First-principles data

Crystal; System; Theory; Remark; q_Bader of the reacting O atom at the transition state [e]; q_Bader of the reacting Si atom at the transition state [e]; q_Bader of the reacting W atom at the transition state [e]; q_Bader of the reacting Cl atom at the transition state [e]
amorphous SiO2 with 4.1 OH per nm²; "reaction O-[C4H12NSi]* + WCl5 → O-WCl4* + [C4H12NSi]Cl at a full inhibitor layer of bis(dimethylamino)dimethylsilane (bound by SiMe2(NMe2)2 + H* → SiC4H12N* + C2H7N; 2.1 per nm²), less one molecule per cell,, 1.45 nm² cell"; r2SCAN+rVV10; "one patch of a glass that a learned potential made; the reference layer relaxed to a lower form; the slab has a lower form"; -1.49; 2.96; 2.37; -0.61